First-principles data

formula & space group & case & theory & result \\
\hline
monoclinic RuIrCo$_2$ & C2/m & uniaxial strain ∥ [010]: +1.6%, transverse dimensions constant & GGA-PBEsol & DOS within ~0.2 eV of E$_F$ 1.486 states/eV per atom; mean Fermi speed 3.226 10⁵ m/s; spin polarization near E$_F$ -9.44 %; largest atomic spin magnetic moment 1.327 μ_B \\
Hf3ZrCN3 & R3m & +1% uniaxial strain along [0001] & PET-OMat-S (machine-learned potential) & average volume per atom 12.1 A^3/atom \\